First-principles data

With PBEsol ΔSCF on r²SCAN+rVV10 geometries, we obtain for a Ti atom (in Cl2Ti; bonded to 2 Cl, and to 2 O of the surface) of the adsorbed product of the step O-H* + O-TiCl3* → (O)2TiCl2* + HCl (earlier: TiCl4 binds at O-H and loses Cl as HCl) on hydroxylated anatase TiO$_2$ (001) facet with 4.7 singly coordinated OH groups per nm² (0.78 nm⁻² coverage) (remark: its lab check passed, but had no case like this; the real surface's full reconstruction is left out; the product may have lower forms; less sure for a transition metal in a compound) a core-level Ti 2p3/2 binding-energy shift (relative to the substrate's own line) of -0.31 eV.
Calculations on a surface Ti atom (bonded to 7 Si, and to O of the adsorbate; 0.1 Å below the adsorbate-free surface's top heavy atom) beside reacted NO (split into N (on Si and Ti) and O (on Si and Ti)) on bare TiSi$_2$ (001) substrate (C54 phase) (0.64 nm⁻² coverage) with PBEsol ΔSCF on r²SCAN+rVV10 geometries (remark: its lab check passed, but had no case like this; the thin slab distorts; the surface is metastable, as it has a lower form; other products may be lower) yield a core-level Ti 2p3/2 binding-energy shift (relative to the substrate's own line) of 0.39 eV.